Computed values

[r2SCAN ΔSCF on r2SCAN+rVV10 geometries] bare β-Ga2O3 (010) surface, surface Ga atom (bonded to 3 O, and to Cl of the adsorbate; 0.1 Å above the adsorbate-free surface's top heavy atom; Ga-O 1.81 to 1.91 Å, Ga-adsorbate Cl 2.22 Å) beside reacted ZrCl4 (split into Cl3Zr (on Ga and O) and Cl (on Ga)), coverage 0.73 per nm² (remark: its lab check passed, but had no case like this; the surface is metastable, as it has a lower form; other products may be lower): Ga 2p3/2 chemical shift referenced to the substrate's own Ga 2p3/2 line = 0.68 eV, ΔBE_initial(Ga 2p3/2) vs. substrate peak = 0.77 eV, final-state component of the Ga 2p3/2 CLS (referenced to the substrate line) = -0.09 eV